Computed values

According to r2SCAN+U+rVV10, CrVF8 (P2) has a V/N of 13.1 Å^3/atom. According to r2SCAN, FeRuPd2Al4 (No. 123) has a ΔE_f of -0.69 eV/atom. At the HSE06+D3 level, MgV2Se4 (No. 12) (remark: the magnetic order is undecided) shows a maximum local moment m_max of 1.85 Bohr magnetons, a μ_0M_s of 0.34 T and a ferromagnetic stabilization energy relative to the lowest competing magnetic order of 1 meV per magnetic atom. According to diffusion Monte Carlo on cohesion (with LDA's fixed nodes), SbSI (No. 62) has a diffusion Monte Carlo cohesive energy of 2.68 eV/atom. At the r2SCAN+U level, Mn2WO6 (No. 8) shows a V/N of 13.6 Å^3/atom. According to r2SCAN+U, NaMg5Ni2O8 (No. 166) has a ΔE_f of -2.38 eV/atom. According to r2SCAN, CuZrO3 (No. 62) has a magnetic moment per atom of 0.00 μB/atom. At the r2SCAN+U level, MgMo2O4 (P2/m) shows a maximum local moment m_max of 1.71 Bohr magnetons and a μ_0M_s of 0.00 T. According to r2SCAN, TiIn2Sn (No. 55) has a ΔE_f of -0.19 eV/atom. At the r2SCAN level, Mn4N3 (No. 12) shows a crystallographic density D_x of 6.08 g/cm³, an energy relative to the most stable decomposition products of 6 meV per atom, an atomization energy per atom of 4.48 eV/atom and a density of states at the Fermi energy of 0.29 per eV per atom. At the r2SCAN level, Ni2Pd2Au (No. 147) (remark: the magnetic order is undecided) shows a magnetic moment per atom of 0.37 μB/atom. According to r2SCAN, CeHSe(110) (No. 109) has a surface energy σ of 0.93 J/m^2. At the r2SCAN level, VMnH4 (No. 123) shows a modulus of rigidity (G) of 53 GPa and a tensile modulus of 136 GPa. According to r2SCAN, LiScP8 (No. 2) has a magnetic moment per atom of 0.00 μB/atom. At the r2SCAN+U level, V2SiO4 (Fd-3m) shows a V/N of 10.0 Å^3/atom. According to r2SCAN+U+rVV10, CrNbO5 (No. 2) has a V/N of 10.7 Å^3/atom.